Simulation summary

LaOSe (Cmce) / r²SCAN / principal EFG component V_zz at the La site 8.84 ×10²¹ V/m² / asymmetry parameter of the electric field gradient at La 0.46 / La quadrupolar coupling constant C_Q (absolute value) 44.0 MHz / highest ν_NQR(La) 9.23 MHz / principal EFG component V_zz at the O site 0.73 ×10²¹ V/m² / asymmetry parameter of the electric field gradient at O 0.88
rhodochrosite (manganese carbonate) (R-3c) / r2SCAN+U / principal EFG component V_zz at the Mn site -1.33 ×10²¹ V/m² / asymmetry parameter of the electric field gradient at Mn 0.00 / Mn quadrupolar coupling constant C_Q (absolute value) 10.6 MHz / highest ν_NQR(Mn) 3.18 MHz / principal EFG component V_zz at the C site 2.91 ×10²¹ V/m² / asymmetry parameter of the electric field gradient at C 0.00
Cs2Ac2PaS6 (C2/m) / r2SCAN+rVV10 / principal EFG component V_zz at the Cs site -9.69 ×10²¹ V/m² / asymmetry parameter of the electric field gradient at Cs 0.16 / Cs quadrupolar coupling constant C_Q (absolute value) 0.803 MHz / highest ν_NQR(Cs) 0.172 MHz / principal EFG component V_zz at the Ac site 20.3 ×10²¹ V/m² / asymmetry parameter of the electric field gradient at Ac 0.05
InPd5Sc6 (Immm) / r²SCAN / principal EFG component V_zz at the In site -2.38 ×10²¹ V/m² / asymmetry parameter of the electric field gradient at In 0.08 / In quadrupolar coupling constant C_Q (absolute value) 44.4 MHz / highest ν_NQR(In) 7.39 MHz
Mg2RbCl5 (Cmcm) / r2SCAN+rVV10 / principal EFG component V_zz at the Rb site -3.59 ×10²¹ V/m² / asymmetry parameter of the electric field gradient at Rb 0.34 / Rb quadrupolar coupling constant C_Q (absolute value) 11.6 MHz / highest ν_NQR(Rb) 5.91 MHz / principal EFG component V_zz at the Mg site 1.40 ×10²¹ V/m² / asymmetry parameter of the electric field gradient at Mg 0.40
TaLi6KO6 (R-3m) / r²SCAN / principal EFG component V_zz at the O site 1.34 ×10²¹ V/m² / asymmetry parameter of the electric field gradient at O 0.53 / O quadrupolar coupling constant C_Q (absolute value) 0.831 MHz / highest ν_NQR(O) 0.237 MHz
Rb3AgSe2O8 (P-3m1) / r²SCAN / principal EFG component V_zz at the Ag site -0.62 ×10²¹ V/m² / asymmetry parameter of the electric field gradient at Ag 0.00 / principal EFG component V_zz at the Se site -3.17 ×10²¹ V/m² / asymmetry parameter of the electric field gradient at Se 0.00
BaPb2IF5 (P4/nmm) / r²SCAN / principal EFG component V_zz at the Ba site 0.33 ×10²¹ V/m² / asymmetry parameter of the electric field gradient at Ba 0.00 / Ba quadrupolar coupling constant C_Q (absolute value) 1.90 MHz / highest ν_NQR(Ba) 0.951 MHz / principal EFG component V_zz at the I site 0.67 ×10²¹ V/m² / asymmetry parameter of the electric field gradient at I 0.00
GaRuHfSc (P4mm) / r²SCAN / principal EFG component V_zz at the Ga site 0.20 ×10²¹ V/m² / asymmetry parameter of the electric field gradient at Ga 0.00 / Ga quadrupolar coupling constant C_Q (absolute value) 0.826 MHz / highest ν_NQR(Ga) 0.413 MHz
CoUB4 (Pbam) / r²SCAN / principal EFG component V_zz at the Co site 3.20 ×10²¹ V/m² / asymmetry parameter of the electric field gradient at Co 0.40 / Co quadrupolar coupling constant C_Q (absolute value) 32.5 MHz / highest ν_NQR(Co) 6.85 MHz
Ni2SmAs2 (I4/mmm) / r²SCAN / principal EFG component V_zz at the Ni site 1.44 ×10²¹ V/m² / asymmetry parameter of the electric field gradient at Ni 0.00 / Ni quadrupolar coupling constant C_Q (absolute value) 5.65 MHz / highest ν_NQR(Ni) 2.83 MHz / principal EFG component V_zz at the As site 15.4 ×10²¹ V/m² / asymmetry parameter of the electric field gradient at As 0.00
AlPd4Sc2Y (R-3m) / r²SCAN / principal EFG component V_zz at the Y site -1.14 ×10²¹ V/m² / asymmetry parameter of the electric field gradient at Y 0.00 / principal EFG component V_zz at the Sc site 3.43 ×10²¹ V/m² / asymmetry parameter of the electric field gradient at Sc 0.00 / Sc quadrupolar coupling constant C_Q (absolute value) 18.2 MHz / highest ν_NQR(Sc) 3.90 MHz
Ni3Al2 (Fdd2) / r²SCAN / principal EFG component V_zz at the Al site 0.95 ×10²¹ V/m² / asymmetry parameter of the electric field gradient at Al 0.80 / Al quadrupolar coupling constant C_Q (absolute value) 3.37 MHz / highest ν_NQR(Al) 0.923 MHz
AlAu4La2Si3 (P-4m2) / r²SCAN / principal EFG component V_zz at the La site 5.27 ×10²¹ V/m² / asymmetry parameter of the electric field gradient at La 0.77 / La quadrupolar coupling constant C_Q (absolute value) 26.3 MHz / highest ν_NQR(La) 5.27 MHz / principal EFG component V_zz at the Al site -2.46 ×10²¹ V/m² / asymmetry parameter of the electric field gradient at Al 0.00
PtTi4N2 (Cmcm) / r²SCAN / principal EFG component V_zz at the N site 0.16 ×10²¹ V/m² / asymmetry parameter of the electric field gradient at N 0.94 / N quadrupolar coupling constant C_Q (absolute value) 0.080 MHz / highest ν_NQR(N) 0.078 MHz
AuNiLa (P21/c) / r²SCAN / principal EFG component V_zz at the La site -6.69 ×10²¹ V/m² / asymmetry parameter of the electric field gradient at La 0.27 / La quadrupolar coupling constant C_Q (absolute value) 33.3 MHz / highest ν_NQR(La) 7.08 MHz / principal EFG component V_zz at the Ni site 5.77 ×10²¹ V/m² / asymmetry parameter of the electric field gradient at Ni 0.49
Fr2Li3Br5 (C2/m) / r2SCAN+rVV10 / principal EFG component V_zz at the Fr site 14.8 ×10²¹ V/m² / asymmetry parameter of the electric field gradient at Fr 0.93
W2NbTa3 (P4/mmm) / r²SCAN / principal EFG component V_zz at the Nb site -1.60 ×10²¹ V/m² / asymmetry parameter of the electric field gradient at Nb 0.00 / Nb quadrupolar coupling constant C_Q (absolute value) 12.4 MHz / highest ν_NQR(Nb) 2.07 MHz
In2Ca2SrBa (P-3m1) / r²SCAN / principal EFG component V_zz at the In site 9.99 ×10²¹ V/m² / asymmetry parameter of the electric field gradient at In 0.00 / In quadrupolar coupling constant C_Q (absolute value) 187 MHz / highest ν_NQR(In) 31.1 MHz
Li6Ag5Zn (C2/m) / r²SCAN / principal EFG component V_zz at the Zn site 1.33 ×10²¹ V/m² / asymmetry parameter of the electric field gradient at Zn 0.32 / Zn quadrupolar coupling constant C_Q (absolute value) 3.93 MHz / highest ν_NQR(Zn) 1.16 MHz
CaRhGa (P4/nmm) / r²SCAN / principal EFG component V_zz at the Ga site 0.10 ×10²¹ V/m² / asymmetry parameter of the electric field gradient at Ga 0.00 / Ga quadrupolar coupling constant C_Q (absolute value) 0.400 MHz / highest ν_NQR(Ga) 0.200 MHz
Bi2Sn2Sr (P21/m) / r2SCAN+rVV10 / principal EFG component V_zz at the Sr site 1.54 ×10²¹ V/m² / asymmetry parameter of the electric field gradient at Sr 0.32 / Sr quadrupolar coupling constant C_Q (absolute value) 11.3 MHz / highest ν_NQR(Sr) 1.87 MHz
Al5Ga3Sr2 (P-4m2) / r²SCAN / principal EFG component V_zz at the Sr site 1.92 ×10²¹ V/m² / asymmetry parameter of the electric field gradient at Sr 0.28 / Sr quadrupolar coupling constant C_Q (absolute value) 14.2 MHz / highest ν_NQR(Sr) 2.34 MHz
Ni6Er3Si2 (Im-3m) / r²SCAN / principal EFG component V_zz at the Ni site 1.98 ×10²¹ V/m² / asymmetry parameter of the electric field gradient at Ni 0.42 / Ni quadrupolar coupling constant C_Q (absolute value) 7.76 MHz / highest ν_NQR(Ni) 3.99 MHz / principal EFG component V_zz at the Si site -0.18 ×10²¹ V/m² / asymmetry parameter of the electric field gradient at Si 0.00
Sr2Ag3Sn (Pmc21) / r²SCAN / principal EFG component V_zz at the Sn site 5.40 ×10²¹ V/m² / asymmetry parameter of the electric field gradient at Sn 0.75
HfFeCo2B (P4/mmm) / r²SCAN / principal EFG component V_zz at the Hf site 3.40 ×10²¹ V/m² / asymmetry parameter of the electric field gradient at Hf 0.00 / Hf quadrupolar coupling constant C_Q (absolute value) 277 MHz / highest ν_NQR(Hf) 59.4 MHz / principal EFG component V_zz at the Fe site -3.67 ×10²¹ V/m² / asymmetry parameter of the electric field gradient at Fe 0.00
Ra6Te5S (C2/m) / r2SCAN+rVV10 / principal EFG component V_zz at the S site 0.122 ×10²¹ V/m² / asymmetry parameter of the electric field gradient at S 0.02 / S quadrupolar coupling constant C_Q (absolute value) 0.205 MHz / highest ν_NQR(S) 0.102 MHz
Ni6CrV2 (C2/m) / r²SCAN / principal EFG component V_zz at the V site -0.63 ×10²¹ V/m² / asymmetry parameter of the electric field gradient at V 0.72 / V quadrupolar coupling constant C_Q (absolute value) 0.789 MHz / highest ν_NQR(V) 0.160 MHz / principal EFG component V_zz at the Cr site -3.70 ×10²¹ V/m² / asymmetry parameter of the electric field gradient at Cr 0.04
Cu6Pd2Ni (C2/m) / r²SCAN / principal EFG component V_zz at the Ni site -2.71 ×10²¹ V/m² / asymmetry parameter of the electric field gradient at Ni 0.50 / Ni quadrupolar coupling constant C_Q (absolute value) 10.6 MHz / highest ν_NQR(Ni) 5.51 MHz / principal EFG component V_zz at the Pd site 2.00 ×10²¹ V/m² / asymmetry parameter of the electric field gradient at Pd 0.83
Al4ZnFe15 (P4/mmm) / r²SCAN / principal EFG component V_zz at the Zn site 0.17 ×10²¹ V/m² / asymmetry parameter of the electric field gradient at Zn 0.00 / Zn quadrupolar coupling constant C_Q (absolute value) 0.489 MHz / highest ν_NQR(Zn) 0.147 MHz
Na6SrI8 (Fm-3m) / r2SCAN+rVV10 / principal EFG component V_zz at the Na site -0.046 ×10²¹ V/m² / asymmetry parameter of the electric field gradient at Na 0.86 / Na quadrupolar coupling constant C_Q (absolute value) 0.114 MHz / highest ν_NQR(Na) 0.064 MHz / principal EFG component V_zz at the Sr site 0.00 ×10²¹ V/m²
RuLa5Te2 (Pbam) / r2SCAN+rVV10 / principal EFG component V_zz at the Ru site 15.8 ×10²¹ V/m² / asymmetry parameter of the electric field gradient at Ru 0.14 / Ru quadrupolar coupling constant C_Q (absolute value) 176 MHz / highest ν_NQR(Ru) 52.5 MHz / principal EFG component V_zz at the Te site 1.70 ×10²¹ V/m² / asymmetry parameter of the electric field gradient at Te 0.28